Crystal	Symmetry	System	Theory	Result
YbMg4Cu	P-62m	-	r²SCAN	volume 22 Å³ per atom
Hf2Ni2SeS3	P3m1, no. 156	temperature: 600, doping: 21	r²SCAN	two-signed Seebeck coefficient at 600 K 0 μV/K